When the Cu_{Hf} defect in monoclinic HfO2 (P21/c) (charge +1, spin 1, about C1 symmetry, nucleus: Hf with 7 O at 2.06 to 2.17 Å, 4.44 Å from the atom with the most spin) is calculated with HSE (remark: hardly checked against measurements for such a metal; a lower, rearranged state exists; the ground state is unsure; the isotropic part lacks core polarization), the isotropic ¹⁷⁷Hf hyperfine coupling a is -11.9 MHz and the axial ¹⁷⁷Hf hyperfine coupling b (A∥ = a + 2b) is 0.34 MHz.